Simulation summary

LiLu2Se3 (space group Immm) was studied in DFT (r2SCAN), where its cell volume per atom equals 21.8 A^3/atom.

Within DFT (r2SCAN), Au6Si2Y (space group P4/mmm) is found to have a cell volume per atom of 18.1 A^3/atom.